Calculated properties

At the LAK on r²SCAN geometries level, a Zn atom (bonded to 3 O at 1.87 to 1.95 Å) in low-density amorphous InGaZnO₄ (4.75 g/cm³) (pristine structure from quench run 4) (remark: such values missed their lab check; a learned potential made the glass) shows an electric quadrupole interaction constant C_Q(⁶⁷Zn) of 49.3 MHz.